OH-terminated α-cristobalite SiO2(101) with 4.9 single Si-OH groups per nm², band of the Si-O stretch of OH bonded to Si (mixed with the motion of the slab's own bonds; the higher in wavenumber of 2 such; 2 modes per cell) at the reacting site before the step O-HfCl3* + MeNH2 → O-HfCl2(NHMe)* + HCl (earlier: HfCl4 binds at O-H and loses Cl as HCl), lateral cell size 1.6 nm² by rev-vdW-DF2 (remark: not checked against measurements) => per-cell infrared absorption intensity for light polarized normal to the surface 2.8 km/mol